## rhombohedral ordered Ge0.2Si0.8C [R3m, #160]
GFN1-xTB (tight binding) results
bulk modulus: 197 GPa